DFT results

formula; symmetry; case; theory; remark; result
WN; P3m1; neutral H interstitial, 36-atom cell; GGA-PBEsol; -; density of states within about 0.4 eV of the Fermi energy 0.601 states/eV per atom
MoSTe; P3m1; -; DFT-LDA; -; density of states within about 0.4 eV of the Fermi energy 0.120 states/eV per atom
rock-salt HfN; Fm-3m; neutral Hf vacancy, 32-atom cell; GGA-PBE; -; density of states within about 0.4 eV of the Fermi energy 0.278 states/eV per atom
Cd2SSe; R-3m; neutral vacant Se site, 28-atom cell; GGA-PBEsol; -; density of states within about 0.4 eV of the Fermi energy 0.126 states/eV per atom
Ru2RhNiAl4; Pmm2; neutral Ni antisite on the Al site (next to 6 Al, 2 Rh and 6 Ru), 32-atom cell; r²SCAN; -; density of states within about 0.4 eV of the Fermi energy 0.329 states/eV per atom
IrCo; R-3m; neutral vacant Ir site, under -1.5% of biaxial strain in the (0001) plane ({111} on the underlying cubic axes), 32-atom cell; GGA-PBE; not the ground state; "density of states within about 0.4 eV of the Fermi energy 1.430 states/eV per atom; spin polarization near the Fermi level -18.84 %; net magnetic moment of the simulation cell (spin only) 27.5 Bohr magnetons; maximum local spin moment 1.651 Bohr magnetons"
GaB5N5P; P3m1; neutral vacant B site (site 1 of 5), 48-atom cell; r2SCAN+rVV10; -; density of states within about 0.4 eV of the Fermi energy 0.038 states/eV per atom
Y2Pt2SiTe; R3m; neutral Pt antisite on the Te site, 24-atom cell; GGA-PBE; -; density of states within about 0.4 eV of the Fermi energy 0.331 states/eV per atom